{"compound": "trigonal F₆KRbU", "space_group": "P3̄1c", "method": "r2SCAN+U shifted to the HSE06 gap", "static index of refraction (electronic only)": 1.41, "ε∞": 2.00, "refractive index n (λ = 589 nm)": 1.42, "long-wavelength refractive-index anisotropy": 0.022, "Δn at 589 nm": 0.022, "V-number": 71}
{"compound": "monoclinic AuF₃H₂K₆", "space_group": "C2/m", "method": "r2SCAN shifted to the HSE06 gap", "static index of refraction (electronic only)": 1.69, "ε∞": 2.86, "refractive index n (λ = 589 nm)": 1.77, "long-wavelength refractive-index anisotropy": 0.073, "Δn at 589 nm": 0.127, "V-number": 11}
{"compound": "tetragonal As₂K₂OSc₂", "space_group": "I4/mmm", "method": "r2SCAN shifted to the HSE06 gap", "static index of refraction (electronic only)": 3.00, "ε∞": 8.99, "refractive index n (λ = 589 nm)": 2.98, "long-wavelength refractive-index anisotropy": 0.431, "Δn at 589 nm": 0.179, "optical absorption edge at 1 μm⁻¹ (direct transitions only) [eV]": 0.76}
{"compound": "trigonal CeCl₂LaSi", "space_group": "P3m1", "method": "r2SCAN+rVV10 shifted to the HSE06 gap", "static index of refraction (electronic only)": 3.20, "ε∞": 10.2, "refractive index n (λ = 589 nm)": 2.73, "long-wavelength refractive-index anisotropy": 0.594, "Δn at 589 nm": 0.991, "optical absorption edge at 1 μm⁻¹ (direct transitions only) [eV]": 0.85}
{"compound": "trigonal Ba₂H₂Se", "space_group": "P3̄m1", "method": "r2SCAN+rVV10 shifted to the HSE06 gap", "static index of refraction (electronic only)": 2.00, "ε∞": 4.02, "refractive index n (λ = 589 nm)": 2.09, "long-wavelength refractive-index anisotropy": 0.027, "Δn at 589 nm": 0.035, "V-number": 14}
{"compound": "ZnNi2O4", "space_group": "I41/amd", "method": "r2SCAN+U shifted to the HSE06 gap", "static index of refraction (electronic only)": 2.58, "ε∞": 6.68, "refractive index n (λ = 589 nm)": 3.47, "long-wavelength refractive-index anisotropy": 0.277, "Δn at 589 nm": 0.713, "optical absorption edge at 1 μm⁻¹ (direct transitions only) [eV]": 1.99}
{"compound": "monoclinic Cl₆NaNp", "space_group": "C2/m", "method": "r2SCAN+rVV10 shifted to the HSE06 gap", "static index of refraction (electronic only)": 1.87, "ε∞": 3.49, "refractive index n (λ = 589 nm)": 1.96, "long-wavelength refractive-index anisotropy": 0.032, "Δn at 589 nm": 0.045, "optical absorption edge at 1 μm⁻¹ (direct transitions only) [eV]": 2.50}
{"compound": "monoclinic Cs₂Fe₂K₄O₅", "space_group": "C2/m", "method": "r2SCAN+U shifted to the HSE06 gap", "static index of refraction (electronic only)": 1.82, "ε∞": 3.31, "refractive index n (λ = 589 nm)": 1.88, "long-wavelength refractive-index anisotropy": 0.044, "Δn at 589 nm": 0.068, "V-number": 16}
{"compound": "monoclinic Bi₈K₂Se₁₃", "space_group": "C2/m", "method": "r2SCAN+rVV10 shifted to the HSE06 gap", "static index of refraction (electronic only)": 3.58, "ε∞": 12.8, "refractive index n (λ = 589 nm)": 4.83, "long-wavelength refractive-index anisotropy": 0.313, "Δn at 589 nm": 0.994, "optical absorption edge at 1 μm⁻¹ (direct transitions only) [eV]": 1.66}
{"compound": "YAgSnS4", "space_group": "Imma", "method": "r2SCAN shifted to the HSE06 gap", "static index of refraction (electronic only)": 2.67, "ε∞": 7.11, "refractive index n (λ = 589 nm)": 2.78, "long-wavelength refractive-index anisotropy": 0.073, "Δn at 589 nm": 0.060, "optical absorption edge at 1 μm⁻¹ (direct transitions only) [eV]": 1.12}
{"compound": "MnGeBr4", "space_group": "C2/m", "method": "r2SCAN+U+rVV10 shifted to the HSE06 gap", "static index of refraction (electronic only)": 2.20, "ε∞": 4.85, "refractive index n (λ = 589 nm)": 2.31, "long-wavelength refractive-index anisotropy": 0.108, "Δn at 589 nm": 0.131, "V-number": 15}
{"compound": "tetragonal BeOsSi", "space_group": "I4mm", "method": "r2SCAN shifted to the HSE06 gap", "static index of refraction (electronic only)": 3.66, "ε∞": 13.4, "refractive index n (λ = 589 nm)": 4.00, "long-wavelength refractive-index anisotropy": 0.106, "Δn at 589 nm": 0.090, "optical absorption edge at 1 μm⁻¹ (direct transitions only) [eV]": 2.60}
{"compound": "Tl2Cd3F8", "space_group": "C2/m", "method": "r2SCAN shifted to the HSE06 gap", "static index of refraction (electronic only)": 1.65, "ε∞": 2.71, "refractive index n (λ = 589 nm)": 1.68, "long-wavelength refractive-index anisotropy": 0.006, "Δn at 589 nm": 0.007, "V-number": 30}
{"compound": "rhombohedral CrO₃V", "space_group": "R3̄", "method": "r2SCAN+U shifted to the HSE06 gap", "static index of refraction (electronic only)": 2.34, "ε∞": 5.47, "refractive index n (λ = 589 nm)": 2.48, "long-wavelength refractive-index anisotropy": 0.061, "Δn at 589 nm": 0.126, "V-number": 8.0}
{"compound": "orthorhombic NpO₈PdSc₂", "space_group": "Cmmm", "method": "r2SCAN shifted to the HSE06 gap", "static index of refraction (electronic only)": 2.40, "ε∞": 5.78, "refractive index n (λ = 589 nm)": 2.55, "long-wavelength refractive-index anisotropy": 0.341, "Δn at 589 nm": 0.404, "optical absorption edge at 1 μm⁻¹ (direct transitions only) [eV]": 2.72}
{"compound": "monoclinic C₆H₆N₄O₄", "space_group": "Cc", "method": "r2SCAN+rVV10 shifted to the HSE06 gap", "static index of refraction (electronic only)": 2.15, "ε∞": 4.62, "refractive index n (λ = 589 nm)": 2.71, "long-wavelength refractive-index anisotropy": 1.044, "Δn at 589 nm": 1.858, "optical absorption edge at 1 μm⁻¹ (direct transitions only) [eV]": 2.33}